Computed values

| Crystal | Space group | System | expt. | Theory | Remark | Result |
|---|---|---|---|---|---|---|
| kurgantaite (B5CaClH2O10Sr) | - | Al atom occupying a B lattice site (site 5 of 5), site fraction 1/10 | - | PBEsol | - | calculated widest band gap in the vicinity of the Fermi level 5.102 eV; calculated energy gap between occupied and unoccupied states 5.102 eV |
| CuScY | P4/nmm | (101) slab, film thickness 11.1 Å | - | PBEsol | - | N(E) within ~0.2 eV of EF 1.163 states/eV per atom |
| Cl6LiNa2Sc | R3 | neutral Cl-site vacancy (site 1 of 2), 40-atom cell, μi = μi(pure element) | - | r2SCAN+D3(BJ)-ATM | doubtful: it includes the strain energy of another functional's geometry | E_form 4.6 eV |
| Al3As4In | P3m1 | (11-20) slab, film thickness 4.1 Å | - | HLE16 | - | electron affinity 4.1 eV |
| Ca3OSi | Imma | Zr atom occupying a Ca lattice site (10-fold site), site fraction 1/18 | - | PET-OMat-S (machine-learned potential) | - | energy of substitution 1.5 eV |
| SiSn | P-3m1 | (10-10) slab, H-terminated 7.3 Å slab | - | HSE06 | - | ionization energy 5.0 eV |
| AgCl2Cs | P4/nmm | - | - | PBEsol | - | formation enthalpy -1.3 eV/atom |
| In2Nb5 | C2/m | - | - | r²SCAN | - | N(E) within ~0.2 eV of EF 0.838 states/eV per atom |
| Co3Ni2Pt | I41/amd | - | - | SOGGA | - | calculated energy band gap 0.0 eV |
| Al3Ti8 | C2/m | Zn atom occupying an Al lattice site (next to 12 Ti), site fraction 1/9 | - | HSE06 | - | N(E) within ~0.4 eV of EF 0.643 states/eV per atom |
| ScGeTe3 | - | sheet | - | PBEsol | - | electron work function 5.3 eV |
| Nb2Ti3 | I4/mmm | - | Ti0.6Nb0.4 (alloy, β (bcc), Im-3m): bulk modulus = 126.6 GPa (single crystal, from single-crystal elastic constants) | PBEsol | - | bulk modulus 137 GPa |
| Fe2Ge2Th | I4/mmm | - | - | PBEsol | - | N(E) within ~0.2 eV of EF 0.689 states/eV per atom |
| GaIn2N6Sc3 | Amm2 | neutral N-site vacancy (site 6 of 6), 24-atom simulation cell | - | HSE06 | - | calculated widest band gap in the vicinity of the Fermi level 0.858 eV; calculated energy gap between occupied and unoccupied states 0.000 eV |
| GeNbPt | Pnma | (010) slab, film thickness 5.9 Å | - | r²SCAN | - | N(E) within ~0.2 eV of EF 0.695 states/eV per atom |
| Al2Ga2Se3Te | P3m1 | neutral Al-site vacancy (site 2 of 4), 48-atom cell, μi = μi(pure element) | - | PBEsol+D3(BJ) | doubtful: it includes the strain energy of another functional's geometry | E_form 2.9 eV |